{"compound": "trigonal Ba3SrTa2O9", "space_group": "P-3m1", "system": "carbon substitutional on oxygen (6-fold site), doped with 3.7% carbon", "method": "HSE06", "remark": "doubtful: differences from other cells or methods may come from unequal k-meshes, smearings or other settings", "largest atomic spin magnetic moment [μB]": 1.208}
{"compound": "trigonal manganese(II) fluorosulfate", "space_group": "P-3", "method": "r2SCAN+D3(BJ)", "largest atomic spin magnetic moment [μB]": 4.444}
{"compound": "cubic Ba2CaRuO6", "space_group": "Fm-3m", "system": "(1 1 0) facet, 11.7 Å thick film", "method": "HISS", "remark": "not the ground state", "largest atomic spin magnetic moment [μB]": 1.910}
{"compound": "monoclinic LaVOSe2", "space_group": "C2/m", "system": "(0 1 0) facet, 5.8 Å thick film", "method": "HSE06", "largest atomic spin magnetic moment [μB]": 2.605}
{"compound": "monoclinic Ba3IrO6", "space_group": "C2/m", "method": "MS0", "largest atomic spin magnetic moment [μB]": 1.607}
{"compound": "orthorhombic KScRu2O6", "space_group": "Imm2", "system": "(1 0 0) facet, 8.4 Å thick film", "method": "HSE06", "largest atomic spin magnetic moment [μB]": 1.217}
{"compound": "cubic copper(I) hexafluoroantimonate", "space_group": "Fm-3m", "method": "HSE06", "largest atomic spin magnetic moment [μB]": 0.000}
{"compound": "orthorhombic CaMg2MnSe4", "space_group": "Fmmm", "method": "LAK", "largest atomic spin magnetic moment [μB]": 4.408}